Simulation summary

DFT (PBEsol) gives Au at the Sc position in ScTe (P6₃/mmc) (1 in every 16 substituted) a density of states within about 0.4 eV of the Fermi level of 0.603 states/eV per atom.
r2SCAN+SOC predicts that a neutral vacancy on the Al sublattice (site 1 of 4) in IrCu₂Al₉ (P4/mmm) (calculated in a cell of 48 atoms) has a density of states within about 0.4 eV of the Fermi level of 0.320 states/eV per atom.
r2SCAN+SOC predicts that Bi substituting for Ge in GeSi6C (Amm2) (1 in 4) has a density of states within about 0.4 eV of the Fermi level of 0.117 states/eV per atom.
DFT (PBEsol) predicts that Pd₂Se₃ (R3̄c) has a density of states within about 0.4 eV of the Fermi level of 0.519 states/eV per atom.
DFT (PBEsol) gives Ni at the Co position (next to 12 Co) in Co₃Zn (P6̄m2) (Ni doping level: 16.7%) a density of states within about 0.4 eV of the Fermi level of 1.008 states/eV per atom, a spin polarisation near the Fermi level of -46.91 %, a net spin moment of the cell of 7.734 μB and a largest spin moment on one atom of 1.558 μB.
TM gives a neutral vacancy on the Al sublattice (4-fold site) in NbNi₂Al₃ (P4/mmm) (calculated in a cell of 24 atoms) a density of states within about 0.4 eV of the Fermi level of 0.517 states/eV per atom.
r2SCAN+SOC gives Cd at the Ca position in Ca₆YSe₈ (I4/mmm) (1 in every 12 substituted) a density of states within about 0.4 eV of the Fermi level of 0.397 states/eV per atom.
r2SCAN+rVV10 predicts that Ta₃MnRu₂ (P4/mmm) has a density of states within about 0.4 eV of the Fermi level of 0.699 states/eV per atom.